amorphous Nb2O5, reaction Nb-O + NH3 → Nb-NH2 + H-O of one molecule with one Nb-O bond, at one 2.05 Å bond picked as typical, with the attacked Nb bonded to 7 O, and the leaving O to 2 Nb at an angle of 110° to the bond, at the transition state / r²SCAN+rVV10 (remark: a learned potential made the glass; other bonds change too; the attacked bond doesn't fully break) / Bader effective charge of the Nb being attacked: 2.84 e / Bader charge on the leaving O atom: -1.15 e / net Bader charge on the reacting molecule's N: -1.38 e / Bader charge on the transferred H atom: 0.54 e